formula	space group	method	bulk modulus [GPa]
tetragonal Cu4TiTe4	I-42m	PET-OMat-S (machine-learned potential)	52
cubic HfFeRhAl	F-43m	SevenNet-l3i5 (machine-learned potential)	208